Calculations on NaPH2 (space group Imm2) with HSE06 yield an atomic volume of 15.7 Å³/atom. Calculations on cubic ScAgCuAl (space group #216) with LDA (remark: without LO-TO splitting) yield a highest phonon wavenumber at q = 0 (without LO–TO splitting) of 268 cm⁻¹. Calculations on tetragonal YZr2Au (space group #99) with r2SCAN yield an E_form of -0.35 eV atom⁻¹. With rVV10, we obtain for trigonal InGaSe2 (space group #156) (0.5 GPa) a lowest optical phonon frequency at Γ (imaginary shown as negative) of 21.08 cm⁻¹. Calculations on SrSnTe2 (space group R-3m) with PBEsol yield a C13 of 32.50 GPa, a C33 of 62.19 GPa, a C44 of 37.06 GPa, a VRH Poisson's ratio of 0.263, a longitudinal sound speed in the polycrystalline material of 3.545 km s⁻¹ and a polycrystalline transverse sound velocity of 2.010 km s⁻¹. Calculations on tetragonal InGaAl2Sb4 (space group #115) (1 GPa) with LAK yield an atomic volume of 31.7 Å³/atom. With PBEsol, we obtain for tetragonal MgCd2S2Se (space group #119) (at the lattice parameters of MgZn2S2Se) a directional harmonic mean hole mass ⟨1/mh*⟩⁻¹ of 0.373 m0. With PBEsol, we obtain for cubic InYScAl (space group #216) a C44 of 62.30 GPa, a direction-averaged ωp of 3.260 eV, a direction-averaged ρλ of 24.24 10⁻¹⁶ Ω m² and a VRH Poisson's ratio of 0.331. Calculations on hexagonal Ta4AuC2As (space group #187) with PET-OMat-S (machine-learned potential) (remark: without LO-TO splitting) yield a highest phonon wavenumber at q = 0 (without LO–TO splitting) of 654 cm⁻¹. Calculations on Rh2O3(II)-type Ga2O3 (+2% isotropic strain within the (100) plane) with PBEsol yield a total (electronic + ionic) dielectric constant of 17.3. When unstrained Ga2O3 (C2/m) is measured, the static permittivity is 10 (approximate). Calculations on Sr4As2BrI (space group R-3m) with PBEsol yield a C13 of 18.37 GPa, a C33 of 42.04 GPa, a C44 of 18.31 GPa, a VRH Poisson's ratio of 0.245, a longitudinal sound speed in the polycrystalline material of 3.511 km s⁻¹ and a polycrystalline transverse sound velocity of 2.040 km s⁻¹. With r2SCAN, we obtain for PdNi2InSb (space group P3m1) an E_form of -0.25 eV atom⁻¹. With PBEsol, we obtain for tetragonal Pb3CdTe4 (space group #123) a lowest optical phonon frequency at Γ (imaginary shown as negative) of -28.90 cm⁻¹. With SG4, we obtain for ScBiV2O8 (space group I-4m2) an electron effective mass of 1.32 m0. With r2SCAN, we obtain for 4H-SiC (space group #186) ((0001) in-plane biaxial strain of -3.6%, no out-of-plane cell relaxation) an E_strain of 58.02 meV/atom and an average in-plane stress (σxx + σyy)/2 (tensile > 0) of -26.89 GPa. Calculations on orthorhombic CdMg3S4 (space group #25) with SG4 yield a total (electronic + ionic) dielectric constant of 7.3.